r2SCAN+rVV10 run on Sc2InAl3N6 (Pmm2), Cd substituting for Al (site 3 of 3), 1 in 12 (remark: doubtful: it includes the strain energy of another functional's geometry) finished: substitution energy E_sub = 5.63 eV
r2SCAN+SOC run on ζ-Cu10Sn3 (P6_3/m, #176), Pb at the Sn position (Pb_{Sn}), sublattice concentration 1/6 finished: DOS within ~0.4 eV of E_F = 0.222 states/eV per atom
r2SCAN+SOC run on Y2Pt5Cu5 (Pmmm, #47), neutral Pt-on-Y antisite defect (Pt_{Y}) (6-fold site), cell size N_atoms = 24 finished: DOS within ~0.4 eV of E_F = 0.515 states/eV per atom
HISS run on Co2Al3 (I4/mmm, #139), Mn at the Co position (Mn_{Co}), sublattice concentration 1/10 finished: DOS within ~0.4 eV of E_F = 0.184 states/eV per atom, spin polarisation of the electronic states near the Fermi level = 16.69 %, M_tot per cell = 9.627 μB, largest atomic spin magnetic moment = 3.606 μB
PBEsol+DMFT run on FeRh2In (Fm-3m) finished: maximum dynamically screened moment of a d shell in the paramagnetic state = 3.045 μB, largest instantaneous d-electron local moment = 3.157 μB
HISS run on Mg2LaNi9 (R-3m, #166) finished: DOS within ~0.4 eV of E_F = 0.237 states/eV per atom, spin polarisation of the electronic states near the Fermi level = -3.87 %, largest atomic spin magnetic moment = 0.712 μB
PET-OMAD-S (machine-learned potential) run on SrCaNH (Imma) finished: transverse sound velocity v_t of the polycrystalline aggregate = 3.892 km s⁻¹, elastic Debye temperature θ_D = 490.7 K
HSE run on Ti3B3N (Cmcm) (remark: doubtful: it includes the strain energy of another functional's geometry) finished: ΔH_f = -1.31 eV/atom
SOGGA run on NdY3S6 (P2_1/m, #11) finished: magnetic moment = 0.30 μB per atom
r²SCAN run on ZrNbCu2Si4 (P4mm, #99), neutral Cu-on-Si antisite defect (Cu_{Si}) (next to 4 Cu and 4 Zr), cell size N_atoms = 32 finished: DOS within ~0.4 eV of E_F = 0.326 states/eV per atom
GGA-PBEsol run on CsZn2BO3Cl2 (R32, #155) finished: unit-cell edge length a = 4.997 Å, lattice parameter c = 28.17 Å, mass density = 3.217 g/cc, average nearest-neighbor distance ⟨d_NN⟩ = 1.922 Å, avg. distance from Zn to its 3 NNs = 1.952 Å
HSE run on (10-10)-oriented TaMo7 surface (R-3m, #166), film 3.9 angstroms in thickness finished: calculated VBM–CBM gap = 0.00 eV
GGA-PBEsol run on RuSnSe, thin (010)-oriented layer, thickness ≈ 9 Å, indices referred to the ordered cell finished: calculated VBM–CBM gap = 0.00 eV
LDA run on ZrTiTe4 (P2/m), Cu substituting for Ti, 1 in 4 (remark: doubtful: it includes the strain energy of another functional's geometry) finished: substitution energy E_sub = 3.16 eV
r2SCAN+D3(BJ) run on Hf2ZrSnSe8 (P3m1, #156), Bi at the Sn position (Bi_{Sn}), sublattice concentration 1/4 finished: unit-cell edge length a = 3.793 Å, lattice parameter c = 24.85 Å, mean distance between the dopant and its 6 nearest neighbours = 2.814 Å, ΔV/V (per-atom volumes) = 0.681 %
GGA-PBEsol run on NiBiTe (Pmn2_1, #31), Al at the Ni position (Al_{Ni}), sublattice concentration 1/8 finished: DOS within ~0.4 eV of E_F = 0.479 states/eV per atom